DFT-LDA run on Sr3Cd2P4 (C2/m) finished: computed energy band gap = 0.00 eV
MACE-MPA-0+D3(BJ) (machine-learned potential) run on YTlB₂O₆ (R-3) finished: volume = 11.9 Å³/atom
HSEsol run on PbSnCdSe₃ (I4mm) finished: mean density of states in a window of roughly ±0.2 eV centred on EF = 0.042 states/eV per atom
DFT-LDA run on Sc₂NaInSe₄ (P2/m) finished: E_form = -1.40 eV atom⁻¹
PET-OMat-S (machine-learned potential) run on Li₃AuZn (C2/c) finished: modulus of rigidity (Hill average) = 16.52 GPa, Hill-averaged Young's modulus = 43.48 GPa, Poisson's ratio νH in the Hill approximation = 0.316, polycrystalline longitudinal sound velocity = 3.162 km s⁻¹, transverse wave speed cT in a polycrystalline solid = 1.640 km s⁻¹, Debye temperature (elastic) = 220.1 K
MACE-MPA-0 (machine-learned potential) run on Mo₄RuPt₂Ni (Amm2) finished: lowest optical phonon frequency at Γ (imaginary shown as negative) = 64.78 cm^-1
GGA-PBEsol run on VPd₄Au₃ (Fmmm) finished: E_form = -0.16 eV atom⁻¹
r2SCAN meta-GGA run on Co3Pt2Cu (C2/m), -2.25% biaxial strain in the (001) plane finished: lattice constant a = 8.268 Å, b-axis length = 2.611 Å, c = 7.504 Å, mass per unit volume = 14.03 g/cm³, average nearest-neighbor distance = 2.491 Å, shortest center-to-vertex distance in the Pt coordination polyhedron = 2.576 Å
GGA-PBEsol run on CsBrF₂ (R-3m) finished: static εr = 5.6
r2SCAN meta-GGA run on HgAsSb (P3m1), +2% biaxial strain in the (0001) plane, other dimensions held finished: strain energy per atom = 5.313 meV/atom, average in-plane normal stress (+ tensile, − compressive) = 1.174 GPa
GGA-PBEsol run on LaLuSc₂Se₆ (P3m1), -3% uniaxial strain along [1-100] finished: lattice constant a = 4.347 Å, c = 14.67 Å, mass per unit volume = 5.874 g/cm³, average nearest-neighbor distance = 2.726 Å, shortest center-to-vertex distance in the La coordination polyhedron = 2.850 Å, longest La–neighbour distance in the first coordination sphere = 3.347 Å
B3LYP run on H₃S₂ (P1) finished: computed energy band gap = 5.06 eV
r2SCAN meta-GGA run on HoFe₃Cu₂ (P6/mmm) finished: mean density of states in a window of roughly ±0.2 eV centred on EF = 1.031 states/eV per atom, spin polarization P close to the Fermi level = -61.75 %, largest local magnetic moment (spin contribution) = 3.749 μB
r2SCAN+D3(BJ) run on Bi₃InSe₆ (R3m) finished: volume = 28.1 Å³/atom
r2SCAN meta-GGA run on Be₈CoIrAl₂ (P-4m2), +1% uniaxial strain along [100], other dimensions held (remark: doubtful) finished: CBM effective mass = 0.37 m0
r2SCAN meta-GGA run on MgZrNi₂ (P4/mmm), P4/mmm order with 67% unlike pairs finished: volume = 15.0 Å³/atom